First-principles data

AM05 gives ScZr$_{3}$S (scandium zirconium sulfide) (Pm$\bar{3}$m) a V/N of 22.5 Å3/atom.

optB88-vdW gives the (11-20) surface of Al4N3P (P3m1) (8.2 Å film) an ionization potential of 4.72 eV.

r2SCAN meta-GGA predicts that Ti2Ir2Co2GaAl (P-4m2) has an a of 4.239 angstrom and a c of 5.999 angstrom.

PET-OMAD-S (machine-learned potential) gives a neutral Au vacancy (8-fold site) in BaAu4In6 (P-6m2) (33-atom cell, from the pure elements) a formation energy of 1.06 eV.

DFT-LDA predicts that the Sc-Ni-Pt-Au compound ScNi$_{3}$PtAu (R3m) has a N(E) within ~0.4 eV of E$_{F}$ of 0.999 states/eV per atom.

HSE06 hybrid DFT predicts that TaTi3Mo2Pt2 (I4mm) has an enthalpy of formation of -0.65 eV per atom.

vdW-DF3-opt1 predicts that antimony on the tin site (SbSn) (site 2 of 3) in Sn$_{3}$Ge$_{3}$Se$_{5}$Te (P3m1) (1 in every 9 substituted) has a calculated E$_{LUMO}$ − E$_{HOMO}$ of 0.000 eV.

SOGGA gives the (100) surface of In3Ga2As3Sb2 (Imm2) (6.5 Å film) (remark: doubtful: it includes the strain energy of another functional's geometry) an E$_{surf}$ of 0.55 J/m^2.

HSE06 hybrid DFT predicts that a slab cut parallel to the (10$\bar{1}$0) plane of V-Ni compound VNi$_{3}$ (≈8 Å thick, Ni → Pd substitution at the outermost Ni sites) has a calculated electronic band gap of 0.00 eV.

DFT-LDA predicts that the La-Rh-Co-Pt compound La$_{6}$Rh$_{2}$CoPt (R3) has a N(E) within ~0.4 eV of E$_{F}$ of 0.760 states/eV per atom.

SevenNet-l3i5 (machine-learned potential) predicts that zinc on the gallium site (ZnGa) in KGaSb$_{4}$ (potassium gallium antimonide) (Pnma) (1 in every 8 substituted) has a ΔE$_{sub}$ of 0.28 eV.

r2SCAN meta-GGA predicts that a neutral Ge vacancy (site 3 of 4) in Pt4Ni4Ge5Si3 (Cm) (32-atom cell, from the pure elements) has a formation energy of 1.03 eV.

rev-vdW-DF2 gives Al$_{2}$Te$_{2}$ClI (P1) an electron effective mass m* of 0.34 m_e.

AM05 predicts that a neutral gallium vacancy (VGa) in Os-Ga compound OsGa$_{2}$ (Fddd) (Ga-rich limit, 36-atom supercell) (remark: doubtful: it includes the strain energy of another functional's geometry) has a formation energy of 3.09 eV.

r²SCAN+SOC predicts that neutral boron at an interstitial site ($\mathrm{B_{i}}$) in Rh-Ga compound Rh$_{7}$Ga (Fm$\bar{3}$m) (Ga-rich limit, 32-atom supercell) (remark: doubtful) has a formation energy of 0.27 eV.

SG4 gives a (110)-oriented surface of Mg-Ta-Ni compound MgTaNi$_{2}$ (P4/mmm) (6.5 Å slab) a N(E) within ~0.2 eV of E$_{F}$ of 0.684 states/eV per atom.